DFT results

With PBEsol ΔSCF on r2SCAN+rVV10 geometries, we obtain for an F atom (bonded to 2 Ti of the surface) of reacted F2 (split into 2 × F (on Ti)) on chlorinated rutile TiO2(110), with 2.6 terminal Cl and 2.6 bridging Cl per nm² (coverage 0.87 × 10¹⁴ cm⁻²) (remark: not checked against measurements; other products may be lower) a core-level F 1s binding-energy shift (relative to F bonded to F in gaseous F2) of -5.91 eV. With PBEsol ΔSCF on r2SCAN+rVV10 geometries, we obtain for an F atom (in FS; bonded to S) of reacted SF4 (split into FS (on Si) and 3 × F (on Si)) on bare (100)-oriented silicon surface with asymmetric dimers in a primitive (2×2) pattern (coverage 0.85 × 10¹⁴ cm⁻²) (remark: not checked against measurements; other products may be lower; less sure, as electrons probably drifted into a level that the hole pulls down) a core-level F 1s binding-energy shift (relative to F bonded to S in gaseous SF4, a mean over 4 such atoms) of -4.00 eV.